DFT results

Ca3MgI2Br6 [C2/m] / r2SCAN+rVV10 / volume: 32.8 Å³ per atom